When a SrTiO3–CaHfO3 perovskite superlattice with (110) orientation (1 and 1 cation planes in turn, stress-free, space group Ccc2, pseudocubic axes a ≤ b) is calculated with LDA (remark: not checked against measurements; omits the quantum motion that keeps real SrTiO3 non-polar), the mean polar displacement of Ti along a is 0.000 Å, the mean polar displacement of Ti along b is 0.000 Å and the mean polar displacement of Ti along c is 0.213 Å.